DFT results

* LiAg3Rh2O6 (space group C2/m): PBE shortest Rh–X distance (X in the first shell) 2.003 Å, longest Rh–X distance (X = first-shell neighbor) 2.005 Å